Computed values

- GaAg2Zr (Fm-3m, no. 225): r2SCAN formation energy per atom -0.11 eV per atom
- PbSnZn2As2Sb2 (Ama2, no. 40): HSE06 (remark: doubtful: it includes the strain energy of another functional's geometry) formation energy per atom -0.09 eV per atom
- RhSr2H5 (I4mm, no. 107): PBEsol formation energy per atom -0.62 eV per atom
- SnLi2GeSe4 (I-42m, no. 121): HSE06 formation energy per atom -0.75 eV per atom
- ScLaSrO4 (I4mm, no. 107): RPA@r2SCAN formation energy per atom -3.54 eV per atom
- In4SbAs3Sn4S4 (R3m, no. 160): PBEsol formation energy per atom -0.21 eV per atom
- ZnMnAgAsTe4 (I-4, no. 82): r2SCAN formation energy per atom -0.22 eV per atom
- Ni5Pt3Ge3Si5 (Cm, no. 8): r2SCAN+rVV10 (remark: doubtful: it includes the strain energy of another functional's geometry) formation energy per atom -0.48 eV per atom